{"compound": "Ru-site P in amorphous Ru72B28", "system": "unweighted average over sites", "method": "PBEsol on r2SCAN geometries", "remark": "the same calculation in r2SCAN missed its lab check; a learned potential made the glass; some hops differ from the host atom's; some hops end in hardly any well; only 2 sites gave a value; sites were chosen for an easy hop of the host's atom", "vacancy-hop activation energy relative to Ru self-diffusion (migration barrier difference minus binding energy) [eV]": 0.19}
{"compound": "Ru-site Li in amorphous Ru50Zr50", "system": "unweighted average over sites", "method": "PBEsol on r2SCAN geometries", "remark": "the same calculation in r2SCAN missed its lab check; a learned potential made the glass; some hops end in hardly any well; sites were chosen for an easy hop of the host's atom", "vacancy-hop activation energy relative to Ru self-diffusion (migration barrier difference minus binding energy) [eV]": -0.32}
{"compound": "P on Ru's site in amorphous Ru50Ta50", "system": "mean over sites", "method": "r2SCAN", "remark": "this method missed its lab check; a learned potential made the glass; only 2 sites gave a value; sites were chosen for an easy hop of the host's atom", "vacancy-hop activation energy relative to Ru self-diffusion (migration barrier difference minus binding energy) [eV]": -0.14}